Calculated properties

| Compound | Space group | Theory | Remark | Result |
|---|---|---|---|---|
| BaSr2As | R3m | r²SCAN+rVV10 | metallic, and in good metals electrons carry most of the heat | Pugh ratio (K/G) 1.91; P-wave velocity VP 2.81 km s⁻¹; transverse speed of sound 1.56 km s⁻¹; mean sound velocity vm 1.74 km s⁻¹; θ_Debye 142 K; glass limit of κ_lat 0.25 W/(m·K) |
| Ir4Rh | I4/m, tetragonal | DFT (r2SCAN) | - | ħω_p 9.04 eV; root-mean-square Fermi velocity 6.73 ×10⁵ m/s; interconnect figure of merit ρλ 4.32 ×10⁻¹⁶ Ω m²; plasma frequency along the direction where it is lowest 8.96 eV; Drude plasma energy (maximum over directions) 9.20 eV; ρ0λ along the best axis 4.26 ×10⁻¹⁶ Ω m² |
| BaPd2Sb2 | P21/m | r²SCAN+rVV10 | - | DOS at EF 0.47 per eV per atom |
| Ba3Pd2Sn3 | Cmcm, orthorhombic | DFT (r2SCAN) | - | ħω_p 2.42 eV; root-mean-square Fermi velocity 3.95 ×10⁵ m/s; interconnect figure of merit ρλ 34.6 ×10⁻¹⁶ Ω m²; plasma frequency along the direction where it is lowest 1.14 eV; Drude plasma energy (maximum over directions) 3.34 eV; ρ0λ along the best axis 17.5 ×10⁻¹⁶ Ω m² |
| FeO24P6Ta3 | R3, rhombohedral | r²SCAN+U shifted to the HSE06 gap | - | refractive index for 589 nm light polarised normal to the c axis 1.76; real part of the refractive index for E ∥ c at 589 nm 1.75 |
| AsCaCuO5 | P212121, orthorhombic | hybrid DFT (HSE06) | - | calculated minimum direct energy gap 2.54 eV; calculated band-gap energy (incl. SOC) 2.36 eV |
| CuPd6Sb | P4/mmm, tetragonal | DFT (r2SCAN) | - | mean net atomic charge of Pd from Bader analysis -0.16 e; mean net atomic charge of Cu from Bader analysis 0.29 e; mean net atomic charge of Sb from Bader analysis 0.70 e |
| Rb2Ni2PoO6 | C2/m | r²SCAN+U | - | net magnetization 0.0 μ_B/atom |
| potassium pentachloronitrosylruthenate(II) | Pnma, orthorhombic | DFT (r2SCAN) | - | electron band mass 6.80 m_0 |
| KNa2MnBr6 | P1 | r²SCAN+U+rVV10 | - | net magnetization 0.4 μ_B/atom |
| La2NiSn3 | Cm, monoclinic | DFT (r2SCAN) | - | La-5d N(EF) per eV per La atom 0.58; La-4f N(EF) per eV per La atom 0.072; Ni-3d N(EF) per eV per Ni atom 0.33; Sn-5s N(EF) per eV per Sn atom 0.024; Sn-5p N(EF) per eV per Sn atom 0.24 |
| La8Ir3PtAu4 | R-3m | DFT (r2SCAN) | - | ⟨V_Bader⟩(La) 22.6 Å3; ⟨V_Bader⟩(Ir) 32.4 Å3; ⟨V_Bader⟩(Pt) 32.6 Å3; ⟨V_Bader⟩(Au) 34.9 Å3 |